Nb3ReSe8 (niobium rhenium selenide) (space group Cm, No. 8) by r²SCAN+rVV10 => exfoliation energy per unit area 23.1 meV Å⁻², exfoliation energy 77 meV atom⁻¹, IE (monolayer) 5.65 eV